When Ba2Na5Sb3 [I4/mmm, No. 139] is calculated with HSE06, the calculated band gap is 1.11 eV.